Computed values

When an In atom (neighbours O at 2.05, 2.14 and 2.15 Å; H at 1.80 and 2.18 Å; nearest metal Zn at 3.25 Å; 1.8 Å from the defect) at an O vacancy holding two H (charge 0; as two H on metals; the missing O was bonded to 2 In and 1 Ga; nearest metals In at 1.8 Å, Ga at 2.1 Å, In at 2.4 Å, Ga at 3.1 Å and Zn at 3.4 Å) in amorphous In-Ga-Zn-O (In:Ga:Zn = 3:1:2) is calculated with r2SCAN ΔSCF (remark: not checked against measurements; a learned potential made the glass; includes a lasting rearrangement of the glass), the In 3d core-level shift (CLS) from the mean In binding energy in the pristine film is 0.14 eV. When the metal atom (of those within 4 Å) whose 1s level changes most at an O vacancy (charge +2) in amorphous In-Ga-Zn-O (In:Ga:Zn = 1:1:2) is calculated with r2SCAN ΔSCF (remark: not checked against measurements; a learned potential made the glass; without the cell's charged background, about 0.2 eV higher per unit of positive charge; most sites include a lasting rearrangement of the glass), the In 3d binding energy minus its mean value in the defect-free film (averaged over 6 In sites) is 0.13 eV, the In 3d CLS (min. of 6 In sites, site BE minus average In BE in the defect-free film) is -0.47 eV and the In 3d core-level shift (CLS) from the mean In 3d BE of the defect-free film, maximum across the 6 sites that are In is 0.45 eV. When an In atom (neighbours O at 2.01, 2.04, 2.09 and 2.10 Å; nearest metal In at 3.16 Å; 2.5 Å from the defect) at interstitial H (charge +1; as a hydroxyl; nearest metals In at 2.5 Å, In at 2.7 Å, In at 2.8 Å, In at 2.8 Å and In at 2.9 Å) in amorphous ternary oxide containing indium and zinc in a mole ratio of 5 to 1 is calculated with r2SCAN ΔSCF (remark: not checked against measurements; a learned potential made the glass; without the cell's charged background, about 0.2 eV higher per unit of positive charge), the In 3d core-level shift (CLS) from the mean In binding energy in the pristine film is 0.22 eV. When an In atom (with a share of the trapped electrons; neighbours O at 2.15, 2.18, 2.25 and 2.29 Å; nearest metal In at 2.82 Å; 4.57 Å from the defect) at interstitial H (charge -1; as a hydroxyl; nearest metals In at 2.5 Å, In at 2.5 Å, In at 2.6 Å, Zn at 2.9 Å and Ga at 3.1 Å) in amorphous-phase InGaZnO₄ is calculated with HSE06 ΔSCF on r2SCAN geometries (remark: not checked against measurements; a learned potential made the glass; metals trap two of the electrons, and in HSE06 such forms are almost never as stable as charge +1; includes a lasting rearrangement of the glass; without the cell's charged background, about 0.2 eV higher per unit of positive charge), the In 3d core-level shift (CLS) from the mean In binding energy in the pristine film is -0.29 eV. We ran PBEsol ΔSCF on r2SCAN geometries on Si_In–Oᵢ in bixbyite indium sesquioxide (space group Ia3̄, no. 206) (charge +1, on the In site with 6 O at 2.13 to 2.23 Å, atom: In with 6 O at 2.11 to 2.51 Å, 3.2 Å from the defect) (remark: such values missed their lab check, which had only other elements) and found that its In 3d core-level shift relative to the same site in the perfect crystal is 0.45 eV and its In 3d XPS chemical shift vs. the mean of all indium sites in the defect-free crystal is 0.46 eV. When the mean line of the regular In atoms inside the InP in a stack of fully strained In₀.₅Ga₀.₅As epilayer on InP(001) is calculated with PBEsol ΔSCF on HSE06 geometries (remark: one small model of the interface; the alloy is an ordered stand-in; includes this model's interface dipole), the In 3d binding energy shift relative to the average inside the In₀.₅Ga₀.₅As layer is 0.13 eV. When an In atom (neighbours O at 2.09, 2.14, 2.22, 2.22, 2.26 and 2.27 Å; nearest metal In at 3.26 Å) in amorphous In-Ga oxide (In:Ga = 1:1) (defect-free, quenched sample 3) is calculated with LAK ΔSCF on r2SCAN geometries (remark: not checked against measurements; a learned potential made the glass), the In 3d core-level shift (CLS) from the mean In binding energy in the pristine film is -0.21 eV. When an In atom (neighbours O at 2.08, 2.13, 2.19, 2.26, 2.28 and 2.29 Å; nearest metal Ga at 3.00 Å; 3.1 Å from the defect) at interstitial H (charge +1; as a hydroxyl; nearest metals Ga at 2.3 Å, Ga at 2.3 Å, Zn at 2.7 Å, In at 2.8 Å and Zn at 3.0 Å) in amorphous In-Ga-Zn-O (In:Ga:Zn = 2:1:2) is calculated with LAK ΔSCF on r2SCAN geometries (remark: not checked against measurements; a learned potential made the glass; without the cell's charged background, about 0.2 eV higher per unit of positive charge), the In 3d core-level shift (CLS) from the mean In binding energy in the pristine film is -0.10 eV. When an In atom (neighbours O at 2.16, 2.20, 2.24, 2.24 and 2.27 Å; H at 1.90 Å; nearest metal In at 3.27 Å; 1.9 Å from the defect) at an O vacancy holding two H (charge +2; as one H on metal and a hydroxyl; the missing O was bonded to 4 In; nearest metals In at 2.1 Å, In at 2.2 Å, In at 2.3 Å, In at 2.6 Å and In at 3.6 Å) in amorphous ternary oxide containing indium and gallium in a mole ratio of 2 to 1 is calculated with LAK ΔSCF on r2SCAN geometries (remark: not checked against measurements; a learned potential made the glass; without the cell's charged background, about 0.2 eV higher per unit of positive charge), the In 3d core-level shift (CLS) from the mean In binding energy in the pristine film is 0.12 eV. When a random atom in amorphous In-Ga-Zn-O (In:Ga:Zn = 2:2:1) (no defects introduced) is calculated with r2SCAN ΔSCF (remark: not checked against measurements; a learned potential made the glass), the site-averaged In 3d CLS (16 sites, site BE minus mean In BE in the defect-free film) is 0.00 eV, the lowest In 3d core-level shift among 16 sites, relative to the mean In 3d binding energy of the defect-free film is -0.46 eV, the shift in In 3d core-electron binding energy (ΔCEBE) from the In average of the film without defects, maximum of 16 sites is 0.50 eV, the 1σ spread of the In 3d core-level binding-energy shift over 16 sites is 0.27 eV, the mean shift in In 3d core-electron binding energy (ΔCEBE) across the 4 sites whose first coordination shell is 5 O, measured from the In average in the defect-free film is 0.26 eV and the mean shift in In 3d core-electron binding energy (ΔCEBE) across the 12 sites whose first coordination shell is 6 O, measured from the In average in the defect-free film is -0.09 eV. We ran LAK ΔSCF on r2SCAN geometries on an In atom (with a share of the trapped electrons; neighbours O at 2.07, 2.17, 2.21 and 2.23 Å; nearest metal Zn at 3.04 Å; 1.83 Å from the defect) at an O vacancy holding one H (charge -1; as H on metal; the missing O was bonded to 1 Ga and 2 Zn; nearest metals In at 1.6 Å, In at 1.8 Å, Zn at 1.9 Å, Zn at 3.5 Å and In at 3.6 Å) in amorphous In-Ga-Zn-O (In:Ga:Zn = 5:1:3) (remark: not checked against measurements; a learned potential made the glass; it may ionize in a larger cell; metals trap two of the electrons, and in HSE06 such forms are almost never as stable as charge +1; without the cell's charged background, about 0.2 eV higher per unit of positive charge) and found that its In 3d core-level shift (CLS) from the mean In binding energy in the pristine film is -0.61 eV. We ran HSE06 ΔSCF on r2SCAN geometries on an In atom (neighbours O at 2.03, 2.08, 2.10, 2.19 and 2.40 Å; nearest metal Ga at 2.93 Å) in amorphous In-Ga-Zn-O (In:Ga:Zn = 1:3:2) (undefected host, quenched structure no. 1) (remark: not checked against measurements; a learned potential made the glass) and found that its In 3d core-level shift (CLS) from the mean In binding energy in the pristine film is -0.13 eV. When an In atom (with a share of the trapped electrons; neighbours O at 2.03, 2.22, 2.24 and 2.27 Å; nearest metal Ga at 2.69 Å; 1.77 Å from the defect) at an O vacancy (charge 0; the missing O was bonded to 3 In and 1 Ga; nearest metals Ga at 1.4 Å, In at 1.8 Å, In at 2.3 Å, In at 2.9 Å and Ga at 3.7 Å) in amorphous In-Ga-Zn-O (In:Ga:Zn = 3:2:1) is calculated with LAK ΔSCF on r2SCAN geometries (remark: not checked against measurements; a learned potential made the glass; the structure isn't a minimum in HSE06), the In 3d core-level shift (CLS) from the mean In binding energy in the pristine film is -0.17 eV. We ran HSE06 ΔSCF on r2SCAN geometries on an In atom (neighbours O at 2.11, 2.13, 2.15 and 2.25 Å; H at 1.85 Å; nearest metal Ga at 3.20 Å; 1.65 Å from the defect) at an O vacancy holding one H (charge -1; as H on metal; the missing O was bonded to 4 In; nearest metals In at 1.7 Å, In at 2.2 Å, In at 2.3 Å, In at 2.6 Å and In at 3.7 Å) in amorphous In-Ga-Zn-O (In:Ga:Zn = 5:1:6) (remark: not checked against measurements; a learned potential made the glass; it may ionize in a larger cell; metals trap two of the electrons, and in HSE06 such forms are almost never as stable as charge +1; without the cell's charged background, about 0.2 eV higher per unit of positive charge) and found that its In 3d core-level shift (CLS) from the mean In binding energy in the pristine film is 0.09 eV. We ran HSE06 ΔSCF on r2SCAN geometries on an In atom (neighbours O at 2.11, 2.16, 2.19, 2.19, 2.20 and 2.27 Å; nearest metal Ga at 3.12 Å; 2.08 Å from the defect) at an O vacancy (charge +2; the missing O was bonded to 2 In and 2 Ga; nearest metals In at 2.1 Å, Ga at 2.4 Å, Ga at 2.5 Å, In at 2.5 Å and Ga at 3.6 Å) in amorphous ternary oxide containing indium and gallium in a mole ratio of 1 to 2 (remark: not checked against measurements; a learned potential made the glass; without the cell's charged background, about 0.2 eV higher per unit of positive charge) and found that its In 3d core-level shift (CLS) from the mean In binding energy in the pristine film is -0.07 eV. When an In atom (with a share of the trapped electrons; neighbours O at 2.19, 2.20, 2.27, 2.42 and 2.44 Å; nearest metal In at 2.97 Å; 2.66 Å from the defect) at interstitial H (charge -1; as a hydroxyl; nearest metals In at 2.5 Å, In at 2.7 Å, In at 2.7 Å, In at 2.7 Å and In at 2.8 Å) in amorphous ternary oxide containing indium and gallium in a mole ratio of 3 to 1 is calculated with r2SCAN ΔSCF (remark: not checked against measurements; a learned potential made the glass; it may ionize in a larger cell; metals trap two of the electrons, and in HSE06 such forms are almost never as stable as charge +1; without the cell's charged background, about 0.2 eV higher per unit of positive charge), the In 3d core-level shift (CLS) from the mean In binding energy in the pristine film is -0.58 eV. We ran r2SCAN ΔSCF on an In atom (neighbours O at 2.12, 2.14, 2.15 and 2.15 Å; H at 1.81 Å; nearest metal In at 3.17 Å; 1.81 Å from the defect) at interstitial H (charge -1; as H on metal; nearest metals In at 1.8 Å, In at 2.0 Å, In at 2.4 Å, In at 3.2 Å and In at 3.6 Å) in amorphous In-Ga-Zn oxide (In:Ga:Zn = 4:1:1) (remark: not checked against measurements; a learned potential made the glass; the structure isn't a minimum in HSE06; usually not the lowest form at this charge; includes a lasting rearrangement of the glass; without the cell's charged background, about 0.2 eV higher per unit of positive charge) and found that its In 3d core-level shift (CLS) from the mean In binding energy in the pristine film is 0.17 eV. When an In atom (neighbours O at 2.16, 2.17, 2.17 and 2.23 Å; H at 1.76 Å; nearest metal Zn at 3.05 Å; 1.76 Å from the defect) at an O vacancy holding two H (charge +2; as one H on metal and a hydroxyl; the missing O was bonded to 3 In; nearest metals In at 2.1 Å, In at 2.2 Å, In at 2.9 Å, Zn at 3.5 Å and In at 3.6 Å) in amorphous ternary oxide containing indium and zinc in a mole ratio of 1 to 5 is calculated with LAK ΔSCF on r2SCAN geometries (remark: not checked against measurements; a learned potential made the glass; without the cell's charged background, about 0.2 eV higher per unit of positive charge), the In 3d core-level shift (CLS) from the mean In binding energy in the pristine film is 0.12 eV. We ran r2SCAN ΔSCF on an In atom (neighbours O at 2.12, 2.13, 2.15, 2.22 and 2.46 Å; nearest metal Zn at 2.98 Å) in amorphous In-Ga-Zn-O (In:Ga:Zn = 1:1:4) (undefected host, quenched structure no. 1) (remark: not checked against measurements; a learned potential made the glass) and found that its In 3d core-level shift (CLS) from the mean In binding energy in the pristine film is 0.35 eV. We ran HSE06 ΔSCF on r2SCAN geometries on an In atom (neighbours O at 2.10, 2.12, 2.16, 2.19 and 2.35 Å; nearest metal Ga at 2.87 Å; 3.74 Å from the defect) at an O vacancy (charge +2; the missing O was bonded to 2 Ga and 1 Zn; nearest metals Ga at 1.8 Å, Zn at 2.0 Å, Ga at 2.7 Å, Zn at 3.0 Å and Zn at 3.5 Å) in amorphous In-Ga-Zn oxide (In:Ga:Zn = 1:3:6) (remark: not checked against measurements; a learned potential made the glass; includes a lasting rearrangement of the glass; without the cell's charged background, about 0.2 eV higher per unit of positive charge) and found that its In 3d core-level shift (CLS) from the mean In binding energy in the pristine film is 0.60 eV. We ran r2SCAN ΔSCF on an In atom (neighbours O at 2.12, 2.15, 2.16, 2.22, 2.38 and 2.63 Å; nearest metal Ga at 3.00 Å; 2.86 Å from the defect) at an O vacancy (charge +2; the missing O was bonded to 3 In; nearest metals In at 2.4 Å, In at 2.6 Å, In at 2.9 Å, In at 2.9 Å and Zn at 3.2 Å) in amorphous In-Ga-Zn-O (In:Ga:Zn = 10:1:1) (remark: not checked against measurements; a learned potential made the glass; without the cell's charged background, about 0.2 eV higher per unit of positive charge) and found that its In 3d core-level shift (CLS) from the mean In binding energy in the pristine film is 0.96 eV. We ran HSE06 ΔSCF on r2SCAN geometries on an In atom (neighbours O at 2.13, 2.20, 2.22, 2.33 and 2.34 Å; H at 1.75 Å; nearest metal Zn at 3.03 Å; 1.75 Å from the defect) at interstitial H (charge -1; as H on metal; nearest metals In at 1.8 Å, Ga at 2.6 Å, Zn at 2.7 Å, Zn at 2.7 Å and In at 2.7 Å) in amorphous In-Ga-Zn oxide (In:Ga:Zn = 2:1:1) (remark: not checked against measurements; a learned potential made the glass; usually not the lowest form at this charge; includes a lasting rearrangement of the glass; without the cell's charged background, about 0.2 eV higher per unit of positive charge) and found that its In 3d core-level shift (CLS) from the mean In binding energy in the pristine film is -0.32 eV. We ran HSE06 ΔSCF on r2SCAN geometries on an In atom (with a share of the trapped electrons; neighbours O at 2.12, 2.16, 2.33 and 2.39 Å; nearest metal Ga at 2.64 Å; 2.3 Å from the defect) at an O vacancy holding one H (charge -1; as H on metal; the missing O was bonded to 2 In and 2 Zn; nearest metals Zn at 2.0 Å, In at 2.3 Å, In at 2.4 Å, Ga at 2.5 Å and Zn at 2.6 Å) in amorphous In-Ga-Zn-O (In:Ga:Zn = 3:1:1) (remark: not checked against measurements; a learned potential made the glass; it may ionize in a larger cell; metals trap two of the electrons, and in HSE06 such forms are almost never as stable as charge +1; without the cell's charged background, about 0.2 eV higher per unit of positive charge) and found that its In 3d core-level shift (CLS) from the mean In binding energy in the pristine film is -0.13 eV.